Mg2ZrAg [P4/mmm] / r2SCAN / mean Bader basin volume V_Bader of Mg 7.6 Å3 / mean Bader basin volume V_Bader of Zr 35.4 Å3 / mean Bader basin volume V_Bader of Ag 30.6 Å3
Sr3Ni3Zn [Cmcm] / r2SCAN / CIE L* 76 / color coordinate a* 2 / CIE b* 0.00 / CIE 1976 a,b chroma 2
TlAg3MnSe4 [P-43m] / r2SCAN+rVV10 / modulus of the Mn atomic spin moment with SO coupling 3.64 μB / total spin mag. moment incl. SO coupling 3.01 μB per formula unit
KCu2Mg2V3O12 [C2/c] / r2SCAN+U / critical temperature for antiferromagnetic order 2.7 K / mean-field critical temperature 27 K / TCW -27 K / magnon bandwidth W 9.1 meV / maximum spin wave speed c_max 4.0 km s⁻¹ / slowest magnon speed 0.82 km s⁻¹